First-principles data

formula, case, theory, remark, result
tetragonal (P42/nmc) Hf0.5Zr0.5O2 with Sc on 12.5% of the cation sites and compensating vacancies on 3.12% of the O sites, "clamped to the polar phase's (111) plane at 0% biaxial strain, in its own lowest orientation, one quasi-random Hf14Zr14Sc4O62 cell", r²SCAN+rVV10, this method missed its lab check, "mean static permittivity (at fixed strain) 47.6; static permittivity normal to the film (at fixed strain, with its fourfold axis at about 55° to the film's normal) 38.0; lowest principal static permittivity (at fixed strain) 20.0; middle principal static permittivity (at fixed strain) 48.6; highest principal static permittivity (at fixed strain) 74.2"
"In+Nb co-substituted ZrO2 with the tetragonal P42/nmc structure (cation-site fractions: 12.5% In, 12.5% Nb)", "stress-free, one quasi-random Zr24In4Nb4O64 cell", r²SCAN+rVV10, this method missed its lab check; functionals disagree widely, mean static permittivity (at fixed strain) 58.4; lowest principal static permittivity (at fixed strain) 18.4; middle principal static permittivity (at fixed strain) 62.9; highest principal static permittivity (at fixed strain) 93.9